{"compound": "BaSeS2", "space_group": "P-42_1m, tetragonal", "system": "p-type carriers", "method": "r2SCAN + spin-orbit coupling", "Seebeck coefficient at 600 K (doping 1e+18 per cm³) [μV/K]": 709, "Seebeck coefficient at 600 K (doping 1e+19 per cm³) [μV/K]": 511, "Seebeck coefficient at 600 K (doping 1e+20 per cm³) [μV/K]": 318, "Seebeck coefficient at 600 K (doping 1e+21 per cm³) [μV/K]": 151}